Computed values

GGA-PBEsol predicts that the (010) surface of TiIrO4 (space group P21/c) (9.2 Å film) has a vacuum work function of 6.60 eV.